Calculated properties

According to DFT-r2SCAN, a neutral H interstitial in ThIrSi3 (I4mm) (25-atom cell) has a maximum host-atom displacement Δr_max of 0.137 Å.